Simulation summary

CsOsF6 (cesium hexafluoroosmate(V)) [R-3] was studied in vdW-DF-cx, where its bulk modulus equals 14 GPa.

Within PBEsol, LaAgZnGa2 [I-4m2] is found to have a lowest optical phonon at the zone centre (negative if imaginary) of 55.03 cm⁻¹, a resistivity from phonons at 300 K (in the basal plane) of 16.54 μΩ cm, a resistivity from phonons at 300 K (along c) of 12.33 μΩ cm, an electron-phonon coupling constant λ of 0.358 and an electrons' mean free path at 300 K of 10.02 nm.

Within PET-OMat-S (machine-learned potential), Cu2AlGaCl8 [C2] is found to have a volume of 27.6 Å³/atom.

Within r²SCAN+SOC, Rh2Cu3 [R-3m] is found to have a formation energy of 0.04 eV/atom.